Simulation summary

1. LiF (Fm-3m), (111) surface, 16.1 Å slab, relaxed in the 1×1 cell, cut between atomic planes 1.15 Å apart, with Li outermost on one side and F on the other, on the side cut with Li outermost, for the F atom 1.00 Å below the outermost atom: DFT (r2SCAN) (remark: a lower structure may be missing; may depend on the slab's thickness) outward displacement from the bulk site 0.06 Å, lateral displacement from the bulk site 0.00 Å, Bader charge -1.13 e, shortest F-Li distance 1.913 Å, atomic magnetic moment 0.01 μB
2. W (Im3̄m), step running along the [010] direction on the (100) facet, average over 13-fold coordinated W atoms (neighbors within 3.28 Å) on the stepped (701) surface with 11.1 Å wide terraces and unreconstructed single-layer steps: DFT (PBEsol) outward displacement from the bulk site (normal to the vicinal surface) 0.02 Å, mean change in its bond lengths from the bulk -0.7 %, centre of its occupied d states (relative to the Fermi level) -2.99 eV
3. TiN (Fm3̄m), kink in the [010]-oriented step on the (100) surface, unreconstructed vicinal (13 1̄ 3) surface, kink spacing 6.3 Å, terrace width 9.1 Å, kink short by 0.5 N atoms relative to bulk and terraces, Ti atom with 4 neighbours within 2.53 Å: DFT (PBEsol) outward displacement from the bulk site (normal to the vicinal surface) -0.15 Å, mean change in its bond lengths from the bulk -3.7 %, centre of its occupied d states (relative to the Fermi level) -3.25 eV
4. CoSi (110) (P2₁3), B20 structure, 15.5 Å slab, relaxed in the 1×1 cell, cut between atomic planes 0.39 Å apart, with Si outermost on both sides, for the Co atom 1.41 Å below the outermost atom: DFT (r2SCAN) (remark: r2SCAN probably overstates the clean faces' magnetism) outward displacement from the bulk site 0.04 Å, lateral displacement from the bulk site 0.05 Å, Bader charge -0.46 e, shortest Co-Si distance 2.279 Å, atomic magnetic moment 0.38 μB
5. ScN (100) (Fm3̄m), 15.7 Å thick slab, relaxed (1×1) surface cell, cleaved between planes 2.25 Å apart, both surfaces terminated by Sc and N, N atom 2.18 Å below the topmost atom: DFT (r2SCAN) outward displacement from the bulk site 0.01 Å, lateral displacement from the bulk site 0.00 Å, Bader charge -1.86 e, shortest N-Sc distance 2.178 Å
6. BeTe (100) (F4̄3m), Be atom 0.57 Å below the topmost atom on the Be-terminated side of a relaxed 19.8 Å thick (1×1) slab, other side Te-terminated, cleaved between planes 1.42 Å apart: DFT (r2SCAN) (remark: the clean faces are a reconstruction, which may need heat to form; may depend on the slab's thickness) outward displacement from the bulk site -1.76 Å, lateral displacement from the bulk site 1.39 Å, Bader charge 1.21 e, shortest Be-Be distance 2.327 Å
7. Ir (Fm3̄m), step running along the [11̄0] direction on the (110) facet, Ir atom coordinated by 9 atoms within 3.25 Å, non-reconstructed (7 7 1̄) vicinal with single-height steps separating terraces of width 13.4 Å: DFT (PBEsol) outward displacement from the bulk site (normal to the vicinal surface) -0.07 Å, mean change in its bond lengths from the bulk -1.6 %, centre of its occupied d states (relative to the Fermi level) -3.36 eV
8. Co (Fm3̄m), kink on the close-packed B-type step (triangular microfacet) on the (111) surface, unreconstructed, from vicinal (9 11 5), kink spacing 6.1 Å, terrace width 7.1 Å, averaged over Co atoms with coordination number 11 (cutoff 2.94 Å): DFT (PBEsol) outward displacement from the bulk site (normal to the vicinal surface) 0.04 Å, mean change in its bond lengths from the bulk -0.3 %, centre of its occupied d states (relative to the Fermi level) -2.24 eV, atomic magnetic moment 1.63 μB
9. Rh (Fm3̄m), kink in the [011]-oriented step on the (100) surface, kinked (29 5̄ 3) surface without reconstruction, kink separation 10.7 Å, terraces of width 9.7 Å, 11-coordinate rhodium atom counting bonds up to 3.20 Å: DFT (PBEsol) outward displacement from the bulk site (normal to the vicinal surface) 0.03 Å, mean change in its bond lengths from the bulk -0.6 %, centre of its occupied d states (relative to the Fermi level) -2.99 eV
10. HfC (Fm-3m), (110) surface, 16.4 Å slab, relaxed in the 1×1 cell, cut between atomic planes 1.64 Å apart, with Hf and C outermost on both sides, for the outermost C atom: DFT (r2SCAN) outward displacement from the bulk site -0.06 Å, lateral displacement from the bulk site 0.00 Å, Bader charge -1.76 e, shortest C-Hf distance 2.256 Å
11. Mo₂C (100) (Pbcn), ζ-Fe2N-type structure, axes a < c < b, 18.9 Å slab, relaxed in the 1×1 cell, a cut that shares one atomic plane's atoms between the two sides, with C outermost on both sides, for the Mo atom 1.01 Å below the outermost atom: DFT (r2SCAN) outward displacement from the bulk site -0.14 Å, lateral displacement from the bulk site 0.17 Å, Bader charge 0.55 e, shortest Mo-C distance 2.032 Å
12. NiGa (111) (Pm3̄m), Ga atom 2.26 Å below the topmost atom on the Ni-terminated side of a relaxed 16.6 Å thick (1×1) slab, other side Ga-terminated, cleaved between planes 0.83 Å apart: DFT (r2SCAN) outward displacement from the bulk site -0.07 Å, lateral displacement from the bulk site 0.00 Å, Bader charge 0.36 e, shortest Ga-Ni distance 2.262 Å